{"formula": "La₂Si₃", "sg": "Cmcm", "xc": "r²SCAN", "unscreened plasma frequency [eV]": 3.07, "r.m.s. Fermi speed [×10⁵ m/s]": 3.86, "λ × ρ_0 [×10⁻¹⁶ Ω m²]": 23.0, "smallest principal plasma frequency [eV]": 2.17, "maximum plasma frequency [eV]": 3.98, "ρ × λ (best axis) [×10⁻¹⁶ Ω m²]": 15.0}
{"formula": "ScCoGa₅", "sg": "P4/mmm", "xc": "r²SCAN", "unscreened plasma frequency [eV]": 4.74, "r.m.s. Fermi speed [×10⁵ m/s]": 6.86, "λ × ρ_0 [×10⁻¹⁶ Ω m²]": 15.7, "smallest principal plasma frequency [eV]": 3.69, "maximum plasma frequency [eV]": 5.19, "ρ × λ (best axis) [×10⁻¹⁶ Ω m²]": 13.4}
{"formula": "Y₂RhIr₃Si₄", "sg": "P4̄m2", "xc": "r²SCAN", "unscreened plasma frequency [eV]": 3.97, "r.m.s. Fermi speed [×10⁵ m/s]": 4.64, "λ × ρ_0 [×10⁻¹⁶ Ω m²]": 15.8, "smallest principal plasma frequency [eV]": 2.15, "maximum plasma frequency [eV]": 4.62, "ρ × λ (best axis) [×10⁻¹⁶ Ω m²]": 12.0}
{"formula": "Co4NiRh2Pt2", "sg": "C2/m", "xc": "r²SCAN", "unscreened plasma frequency [eV]": 5.02, "r.m.s. Fermi speed [×10⁵ m/s]": 4.13, "λ × ρ_0 [×10⁻¹⁶ Ω m²]": 10.3, "smallest principal plasma frequency [eV]": 4.40, "maximum plasma frequency [eV]": 5.30, "ρ × λ (best axis) [×10⁻¹⁶ Ω m²]": 8.86}
{"formula": "La₃Ru₂Sn₂", "sg": "Immm", "xc": "r²SCAN", "unscreened plasma frequency [eV]": 2.21, "r.m.s. Fermi speed [×10⁵ m/s]": 2.72, "λ × ρ_0 [×10⁻¹⁶ Ω m²]": 29.9, "smallest principal plasma frequency [eV]": 1.77, "maximum plasma frequency [eV]": 2.54, "ρ × λ (best axis) [×10⁻¹⁶ Ω m²]": 24.0}
{"formula": "MoFeSb", "sg": "F-43m", "xc": "r²SCAN", "unscreened plasma frequency [eV]": 2.54, "r.m.s. Fermi speed [×10⁵ m/s]": 2.28, "λ × ρ_0 [×10⁻¹⁶ Ω m²]": 19.9, "current spin polarization [%]": 54}
{"formula": "Sr₂CuZn₃", "sg": "Fmmm", "xc": "r²SCAN", "unscreened plasma frequency [eV]": 5.18, "r.m.s. Fermi speed [×10⁵ m/s]": 6.24, "λ × ρ_0 [×10⁻¹⁶ Ω m²]": 12.6, "smallest principal plasma frequency [eV]": 4.16, "maximum plasma frequency [eV]": 5.66, "ρ × λ (best axis) [×10⁻¹⁶ Ω m²]": 11.0}
{"formula": "CsCl-type HoCd", "xc": "r²SCAN", "unscreened plasma frequency [eV]": 4.44, "r.m.s. Fermi speed [×10⁵ m/s]": 4.90, "λ × ρ_0 [×10⁻¹⁶ Ω m²]": 12.7}
{"formula": "Zr5TaRu6", "sg": "Immm", "xc": "r²SCAN", "unscreened plasma frequency [eV]": 4.54, "r.m.s. Fermi speed [×10⁵ m/s]": 5.79, "λ × ρ_0 [×10⁻¹⁶ Ω m²]": 15.6, "smallest principal plasma frequency [eV]": 4.44, "maximum plasma frequency [eV]": 4.69, "ρ × λ (best axis) [×10⁻¹⁶ Ω m²]": 15.1}
{"formula": "MnCo₄Al₅", "sg": "P4/mmm", "xc": "r²SCAN", "unscreened plasma frequency [eV]": 3.59, "r.m.s. Fermi speed [×10⁵ m/s]": 4.43, "λ × ρ_0 [×10⁻¹⁶ Ω m²]": 17.9, "smallest principal plasma frequency [eV]": 1.75, "maximum plasma frequency [eV]": 4.21, "ρ × λ (best axis) [×10⁻¹⁶ Ω m²]": 12.8}
{"formula": "Y₂CuGa₂Ge", "sg": "P6̄m2", "xc": "r²SCAN", "unscreened plasma frequency [eV]": 3.72, "r.m.s. Fermi speed [×10⁵ m/s]": 4.71, "λ × ρ_0 [×10⁻¹⁶ Ω m²]": 18.0, "smallest principal plasma frequency [eV]": 2.28, "maximum plasma frequency [eV]": 4.26, "ρ × λ (best axis) [×10⁻¹⁶ Ω m²]": 14.1}
{"formula": "Ca₂AuAl₃", "sg": "P6₃/mmc", "xc": "r²SCAN", "unscreened plasma frequency [eV]": 2.76, "r.m.s. Fermi speed [×10⁵ m/s]": 4.66, "λ × ρ_0 [×10⁻¹⁶ Ω m²]": 32.4, "smallest principal plasma frequency [eV]": 2.64, "maximum plasma frequency [eV]": 2.82, "ρ × λ (best axis) [×10⁻¹⁶ Ω m²]": 32.1}
{"formula": "Ca2Au3Ga4Sn", "sg": "P-4m2", "xc": "r²SCAN", "unscreened plasma frequency [eV]": 5.36, "r.m.s. Fermi speed [×10⁵ m/s]": 7.99, "λ × ρ_0 [×10⁻¹⁶ Ω m²]": 14.1, "smallest principal plasma frequency [eV]": 4.37, "maximum plasma frequency [eV]": 5.79, "ρ × λ (best axis) [×10⁻¹⁶ Ω m²]": 12.1}
{"formula": "Ca₂Ni₃RhSi₄", "sg": "P4̄m2", "xc": "r²SCAN", "unscreened plasma frequency [eV]": 4.35, "r.m.s. Fermi speed [×10⁵ m/s]": 5.44, "λ × ρ_0 [×10⁻¹⁶ Ω m²]": 14.5, "smallest principal plasma frequency [eV]": 2.71, "maximum plasma frequency [eV]": 4.98, "ρ × λ (best axis) [×10⁻¹⁶ Ω m²]": 11.0}
{"formula": "Mg2Ga2Al3", "sg": "C2/m", "xc": "r²SCAN", "unscreened plasma frequency [eV]": 6.57, "r.m.s. Fermi speed [×10⁵ m/s]": 10.7, "λ × ρ_0 [×10⁻¹⁶ Ω m²]": 12.9, "smallest principal plasma frequency [eV]": 5.42, "maximum plasma frequency [eV]": 7.57, "ρ × λ (best axis) [×10⁻¹⁶ Ω m²]": 10.0}
{"formula": "Sr₂MnCrO₆", "sg": "P4/mmm", "xc": "r²SCAN+U", "unscreened plasma frequency [eV]": 1.77, "r.m.s. Fermi speed [×10⁵ m/s]": 2.27, "λ × ρ_0 [×10⁻¹⁶ Ω m²]": 37.0, "smallest principal plasma frequency [eV]": 1.29, "maximum plasma frequency [eV]": 2.46, "ρ × λ (best axis) [×10⁻¹⁶ Ω m²]": 20.4}